Task: estimate the PET-OMat-S (machine-learned potential) result for Cd$_3$Hg$_3$S$_5$Te (#156).
Answer: lowest optical phonon at the zone centre (negative if imaginary) 19.24 cm⁻¹

Q: What does DFT-r2SCAN give for ordered ZnS$_{0.5}$Se$_{0.5}$ (#156) (+1.6% equibiaxial strain in (0001))?
A: The strain normal to the (0001) plane is -0.905 %.

Q: What does WC give for Pt$_3$Si$_4$Zr (#6) (remark: doubtful: it includes the strain energy of another functional's geometry)?
A: The formation energy is -0.60 eV/atom.

Task: estimate the DFT-PBE result for Ca$_3$Cl$_2$Cu$_2$O$_4$ (#139) (-0.5% equibiaxial strain in (001)).
Answer: strain normal to the (001) plane 1.060 %

Q: What does MACE-MPA-0 (machine-learned potential) give for C$_3$GeSi$_4$ (#8) (uniaxially strained by +1.5% along [010])?
A: The energy relative to the unstrained cell is 1.874 meV/atom and the uniaxial stress, positive in tension is 3.084 GPa.

Q: What does r2SCAN+D4 give for HgLi5 (P-6m2)?
A: The density of states within about 0.2 eV of the Fermi level is 0.418 states/eV per atom.

Task: estimate the MACE-MPA-0 (machine-learned potential) result for Cd$_5$O$_6$Sn (#157).
Answer: shear modulus (Hill average) 17.31 GPa, Young's modulus (Hill average) 48.54 GPa, elastic constant C11 110.9 GPa, elastic constant C12 72.72 GPa, elastic constant C13 68.00 GPa and elastic constant C33 107.0 GPa

Q: What does MACE-MPA-0 (machine-learned potential) give for theta-tantalum nitride (+1.2% equibiaxial strain in (0001)) (remark: without LO-TO splitting)?
A: The highest zone-center phonon frequency is 422 cm-1.